VPtSi (F-43m)
functional: DFT-LDA
density of states within about 0.2 eV of the Fermi level: 0.925 states/eV per atom
mean Fermi velocity: 1.677 10⁵ m/s
spin polarisation near the Fermi level: 82.77 %
largest spin moment on one atom: 0.860 μB